Calculated properties

At the harmonic transition-state theory on RPBE//rev-vdW-DF2 level, loss of one H atom from adsorbed AlH2(CH3) to the surface, forming AlH(CH3)* and H*, on Al-terminated NiAl(100) shows a log10 k_f(200 °C) in s⁻¹ of 9.7, a log10 k_f(300 °C) in s⁻¹ of 10.3, a log10 k_f(400 °C) in s⁻¹ of 10.8, a log10 of the backward rate constant in site⁻¹ s⁻¹ at 300 °C and unit coverages of 8.2 and a log₁₀ of the surface reaction probability per collision from the gas phase at 300 °C of 0.0.
At the r2SCAN+rVV10 level, the band of the bend of SiH bonded to two Ge and Si (4 modes per cell) at the reacting site before the step H* + H* → H2(g) (at the two atoms of one dimer (Si-H and Si-H)) on otherwise clean Si0.25Ge0.75(001)-2×1 (2.5 nm² cell) shows an intensity-weighted harmonic frequency ΣI_iω_i/ΣI_i of 613 1/cm and a harmonic frequency with H replaced by D of 450 1/cm.
At the ωB97M-V/SMD//B3LYP-D4 level, the first transition state in the aqueous oxidation of the Ge-Si bond of GeH(OH)2-SiH3 (a cluster model of SiGe) by H2O2 with NH3 (3 further explicit waters, etchant at 1 mol/L, its parts already together, multistep oxidation; at this point: Si-O forms and H transfer) shows a Ge–Si(leaving group) Wiberg bond index of 0.95, a charge of the central Ge in Knizia's intrinsic atomic orbital scheme of 0.99 e and an intrinsic atomic orbital (IAO) charge of the departing silicon of 0.47 e.
According to r2SCAN, a Zn atom (bonded to 4 O; 3.79 Å from the defect) at interstitial H (charge -1; as a hydroxyl; nearest metals Ga at 2.5 Å, In at 2.6 Å, In at 2.7 Å, Zn at 2.8 Å and In at 2.8 Å) in a-InGaZnO (In:Ga:Zn = 3:1:1) (remark: such values missed their lab check; a learned potential made the glass; it may ionize in a larger cell; metals trap two of the electrons, and in HSE06 such forms are almost never as stable as charge +1) has an electric quadrupole interaction constant C_Q(⁶⁷Zn) of 30.8 MHz and an electric field gradient asymmetry parameter of 0.38.